Computed values

Ca4 Cr7 O16 (#42); PBE+U; volume per atom 16.7 A^3/atom
C1 Ge4 Si3 Sn2 (#156); GFN1-xTB (tight binding); volume per atom 22.3 A^3/atom
Mg2 S1 Se1 (#115), +1.6% uniaxial strain along [001]; PBEsol; lattice parameter a 4.071 Å; unit-cell edge length c 5.875 Å; density ρ 2.723 g cm⁻³; avg. NN distance rNN 2.489 Å; shortest Se nearest-neighbour distance 2.555 Å; maximum first-shell bond length around selenium 2.555 Å
C1 N1 Ti2 (#12), R-3m order; GFN1-xTB (tight binding); ΔE vs. C2/m order 1.906 meV/atom
Co3 Ru1 Si4 (#146); LDA (remark: doubtful: it includes the strain energy of another functional's geometry); ΔEf -0.71 eV atom⁻¹
1T-TiS2 (P-3m1), +2% biaxial strain in the (0001) plane; HSE06; calculated VBM–CBM gap 0.68 eV; vs measured: unstrained TiS2 (C6 (CdI2 type), P-3m1): optical gap 0.7 eV (298 K, near-stoichiometric, slightly Ti-rich)
zinc-blende ZnS (F-43m); HSE06; calculated VBM–CBM gap 3.48 eV; vs measured: band gap 3.66 eV (zincblende, 300 K, direct)
Ni1 Pt1 Sn1 (#194), at 10 GPa; PBE; density of states at the Fermi level 0.448 states/eV per atom
proustite silver thioarsenite, +3% uniaxial strain along [0001]; PBEsol; lattice parameter a 10.51 Å; unit-cell edge length c 9.045 Å; density ρ 5.692 g cm⁻³; avg. NN distance rNN 2.346 Å; shortest As nearest-neighbour distance 2.301 Å; maximum first-shell bond length around arsenic 2.301 Å; vs measured: unstrained Ag3AsS3 (R3c): density 5.53 g/cm³; unstrained Ag3AsS3 (proustite, R3c): a = 10.816, c = 8.695 Å (299 K, X-ray diffraction)
Cu2 P2 S7 (#12); MACE-MPA-0 (machine-learned potential) (remark: doubtful: it relaxed to a cell whose proportions differ from the given one's by over 8%); Hill-averaged shear modulus GH 14.13 GPa; E_Hill 36.49 GPa
C2 Co3 Cu3 Mg2 (#115); r2SCAN (remark: doubtful: a missing or small moment may come from starting with too little spin, or none); volume per atom 11.2 A^3/atom
Fe3 Ga4 Pd7 (#146); PBE; lattice parameter a 11.54 Å; unit-cell edge length c 5.371 Å
CZTS (#82), +0.5% uniaxial strain along [001]; PBEsol (remark: doubtful: the gap is so narrow that the bands may be crossed or inverted); calculated minimum direct band gap 0.135 eV
N2 V1 W1 (#31), +4.5% biaxial strain in the (001) plane, other dimensions held; rev-vdW-DF2; calculated VBM–CBM gap 0.00 eV
TiRhPdSn (F-43m), at 15 GPa; PBEsol; volume per atom 14.8 A^3/atom
Ag1 W1 (#221); r2SCAN; volume per atom 16.3 A^3/atom